Simulation summary

When MnRbSe2 (#119) is calculated with r2SCAN+rVV10 (remark: metallic, and in good metals electrons carry most of the heat), the K/G is 2.18, the longitudinal sound velocity is 3.43 km s⁻¹, the sound velocity vT (shear mode) is 1.83 km s⁻¹, the vm is 2.05 km s⁻¹, the θ_Debye is 202 K and the theoretical minimum κL is 0.43 W/m·K. When InNi2Tm4Ge4 (#12) is calculated with r2SCAN meta-GGA (remark: metallic, and in good metals electrons carry most of the heat), the K/G is 1.59, the longitudinal sound velocity is 4.42 km s⁻¹, the sound velocity vT (shear mode) is 2.59 km s⁻¹, the vm is 2.87 km s⁻¹, the θ_Debye is 320 K and the theoretical minimum κL is 0.75 W/m·K.